r2SCAN meta-GGA gives a (101) slab of Be₁₁PtSe₁₂ (Fdd2, no. 43) (remark: perhaps lowered by a distortion) a surface energy per unit area of 0.06 J/m2. r2SCAN meta-GGA predicts that a (110) slab of Ca₅MgHfO₈ (Immm, no. 71) has a surface energy per unit area of 0.79 J/m2. HSE06 hybrid DFT predicts that CsAlTe2 (C2/c) has a computed minimum direct band gap of 3.08 eV and a computed Eg^SOC of 2.78 eV. HSE06 hybrid DFT gives TaW₂ReS₈ (Cm, no. 8) a computed minimum direct band gap of 2.08 eV. r2SCAN+rVV10 gives Rb₂CuVTe₄ (Fddd, no. 70) a computed minimum direct band gap of 0.95 eV. r2SCAN+U gives a neutral O vacancy (VO) in K₂Ni₂Si₂O₇ (P3̄1m, no. 162) a change in total cell magnetization due to one vacancy of 0.00 Bohr magnetons. RPBE gives a (001) slab of ordered CsPt₂Ge₁.₅Si₀.₅ (P4̄m2, no. 115) a surface energy per unit area of 0.17 J/m2. r2SCAN meta-GGA predicts that PaGe (Pnma) has a magnetization M of 0.00 μB/atom.